Calculated properties

According to r²SCAN, Sr2HfZn (space group P4/mmm, No. 123) has a site magnetic moment (max.) of 0.36 μ_B, a spontaneous magnetization of 0.00 T, an abs(P(EF)) of 0.00 % and a lowest energy among non-FM spin configurations, referenced to FM of -84 meV per magnetic atom.

According to r²SCAN, Y2Zn2O5 (space group C2/c, No. 15) has a crystallographic density Dx of 5.03 g/cm^3, an energy relative to the most stable decomposition products of 147 meV atom⁻¹ and a cohesive energy of 5.55 eV atom⁻¹.